Simulation summary

Formula; Case; Functional; Remark; Δ‡G at 25 °C (greatest increase from the reactants or any preceding local minimum) [kJ/mol]
aqueous-phase rupture of the Si–O linkage in Si(OSiH3)F2-OSiH3, a cluster mimicking SiO2, by OH⁻ in the presence of N(CH3)4⁺; microsolvated by 3 additional H2O, c(preassociated etchant) = 1 mol/L, competing associative path, not the lowest path found; LC-ωPBE-D3(BJ)/SMD//B3LYP-D4; this method missed its lab check; 67.4